GGA-PBEsol predicts that the band of the antisymmetric C-H stretch of CH3 bonded to C (2 modes per cell) at the reacting site after the step O-H* + Ru(EtCp)2 → O-Ru(EtCp)* + EtCpH on surface-hydroxylated α-Al2O3(0001) with bridge-bonded OH at an areal density of 15.3 nm⁻² (in-plane cell area of 1.4 nm²) (remark: such values missed their lab check in r2SCAN+rVV10; the product may have lower forms) has an intensity-weighted average harmonic wavenumber of 3019 cm^-1.
r2SCAN+rVV10 gives the reaction O(surface) + Cl2(g) → 2 Cl(surface) + 1/2 O2(g) on initially clean hexagonal La2O3(0001) slab in which 0.8 O nm⁻² have each been replaced by 2 Cl (surface area of 1.20 nm² per cell) (remark: not checked against measurements) a mean ΔE_rxn from zero up to this coverage of -2.12 eV.
G0W0@ωB97X-D3(BJ)//ωB97X-D3(BJ) gives gaseous Ru(PhEt)(dmbd) (name: (2,3-dimethylbutadiene)(ethylbenzene)ruthenium) (remark: not checked against measurements) an ionisation energy of occupied level 19, counted from the highest, degenerate levels grouped of 15.5 eV, an ionisation energy of occupied level 20, counted from the highest, degenerate levels grouped of 15.9 eV, an ionisation energy of occupied level 21, counted from the highest, degenerate levels grouped of 17.4 eV, an ionisation energy of occupied level 22, counted from the highest, degenerate levels grouped of 19.2 eV, an ionisation energy of occupied level 23, counted from the highest, degenerate levels grouped of 19.9 eV and an ionisation energy of occupied level 24, counted from the highest, degenerate levels grouped of 20.9 eV.
r²SCAN predicts that Al3Sc in Pm-3m, no. 221 (L1_2 structure, at 4 GPa hydrostatic pressure, uniaxial tension along [111], other stresses relaxed, stress and strain measured from the pressurized state) has a transverse strain along [1-10] at 15% tensile strain of -1.5 %.